{"formula": "Ni2MnSb", "sg": "Pm-3m", "expt.": "Ni2MnSb (Fm-3m): saturation moment per atom 0.825 μB", "xc": "DFT (PBEsol)", "magnetic moment [μB/atom]": 1.05}
{"formula": "BaSrCaFeO6", "sg": "P4/nmm", "xc": "r²SCAN+rVV10", "magnetic moment [μB/atom]": 0.40}
{"formula": "Ti2NbMoSe8", "sg": "Cm", "case": "ε_biax = +1.5% in the (100) plane", "xc": "r²SCAN+rVV10", "magnetic moment [μB/atom]": 0.22}
{"formula": "Sc2IrCo", "sg": "Fm-3m", "xc": "r2SCAN meta-GGA", "magnetic moment [μB/atom]": 0.10}
{"formula": "Y4Co3Zn", "sg": "Pmm2", "case": "-0.5% biaxial strain in the (010) plane", "xc": "r2SCAN meta-GGA", "remark": "doubtful: it relaxed to a cell whose proportions differ from the given one's by over 8%", "magnetic moment [μB/atom]": 0.22}
{"formula": "hexagonal gadolinia", "case": "[11-20], [1-100] shear strain component = +5.4%", "xc": "HSE06 hybrid DFT", "magnetic moment [μB/atom]": 2.80}
{"formula": "HfZrCo2Pt2Zn2", "sg": "P-4m2", "case": "on the lattice of HfZrCo2Ni2Zn2", "xc": "TM", "magnetic moment [μB/atom]": 0.25}
{"formula": "NiGaO3", "sg": "P63/mmc", "xc": "HSE06 hybrid DFT", "magnetic moment [μB/atom]": 0.20}
{"formula": "NbWMo2Co12", "sg": "P-6m2", "xc": "DFT (PBEsol)", "magnetic moment [μB/atom]": 0.15}
{"formula": "GdSbO4", "sg": "I41/a", "xc": "HSE06 hybrid DFT", "magnetic moment [μB/atom]": 1.17}
{"formula": "Co2AgCu3Al2", "sg": "R3m", "xc": "DFT (PBEsol)", "magnetic moment [μB/atom]": 0.15}
{"formula": "strontium cobalt tungstate", "sg": "Fm-3m", "xc": "DFT (PBEsol)", "magnetic moment [μB/atom]": 0.30}
{"formula": "CoPdAu2In", "sg": "P3m1", "xc": "vdW-DF-C09", "magnetic moment [μB/atom]": 0.00}
{"formula": "cerium gallate", "sg": "Pm-3m", "xc": "DFT (PBEsol)", "magnetic moment [μB/atom]": 0.20}
{"formula": "AlCrRh4Ga2", "sg": "P4/mmm", "case": "at 9 GPa", "xc": "DFT (PBEsol)", "magnetic moment [μB/atom]": 0.00}
{"formula": "TiCo4Pt", "sg": "F-43m", "case": "ε_biax = -1.5% in the (111) plane", "xc": "DFT (PBEsol)", "magnetic moment [μB/atom]": 0.89}
{"formula": "Sr2CoIn2O6", "sg": "C2/m", "xc": "r2SCAN meta-GGA", "magnetic moment [μB/atom]": 0.27}
{"formula": "Ti2Cu3", "sg": "I4/mmm", "case": "ε_biax = -1% in the (001) plane", "xc": "HSE06 hybrid DFT", "remark": "doubtful: the k-mesh, or the interpolation on it, may be too coarse", "magnetic moment [μB/atom]": 0.29}
{"formula": "AlCoNiCu", "sg": "Pmmm", "xc": "DFT-LDA", "remark": "doubtful: it relaxed to a cell whose proportions differ from the given one's by over 8%", "magnetic moment [μB/atom]": 0.00}
{"formula": "HfReS2Se2", "sg": "P-3m1", "xc": "HSE06 hybrid DFT", "magnetic moment [μB/atom]": 0.50}
{"formula": "Mn2NiIn3", "sg": "P4/mmm", "xc": "DFT-LDA", "magnetic moment [μB/atom]": 0.90}
{"formula": "HfVO4", "sg": "P-421m", "xc": "PBEsol+SOC", "magnetic moment [μB/atom]": 0.17}
{"formula": "RhCo2Cu2Al", "sg": "Imm2", "xc": "vdW-DF", "magnetic moment [μB/atom]": 0.50}
{"formula": "V2MoCoIr2Si3", "sg": "Amm2", "xc": "r²SCAN-L", "magnetic moment [μB/atom]": 0.44}
{"formula": "ZrV2Se4Te2", "sg": "P3m1", "case": "spins ferromagnetic", "xc": "DFT-LDA", "magnetic moment [μB/atom]": 0.22}
{"formula": "MoAu4", "sg": "C2/m", "case": "ε_biax = +1% in the (010) plane", "xc": "r2SCAN meta-GGA", "magnetic moment [μB/atom]": 0.00}
{"formula": "MgRh4CoGa2", "sg": "P4/mmm", "case": "[001], [110] shear strain component = +2.4%", "xc": "DFT (PBEsol)", "magnetic moment [μB/atom]": 0.39}
{"formula": "V2Mn4GeSi", "sg": "P4/mmm", "case": "ordering with P4/mmm symmetry, 100% of pairs unlike", "xc": "r2SCAN meta-GGA", "remark": "doubtful", "magnetic moment [μB/atom]": 0.25}
{"formula": "WPt2Co", "sg": "Cmcm", "xc": "AM05", "magnetic moment [μB/atom]": 0.10}
{"formula": "ordered VS0.5Se1.5", "sg": "Pmn21", "case": "ε_biax = +3% in the (001) plane", "xc": "rev-vdW-DF2", "magnetic moment [μB/atom]": 0.24}
{"formula": "copper titanate", "sg": "Pnma", "xc": "HSE06 hybrid DFT", "magnetic moment [μB/atom]": 0.20}
{"formula": "L12 Fe3Ge", "case": "ε_biax = +2% in the (001) plane", "expt.": "unstrained Fe3Ge (cubic, Pm-3m): saturation moment per atom 1.65 μB", "xc": "TPSS", "magnetic moment [μB/atom]": 1.69}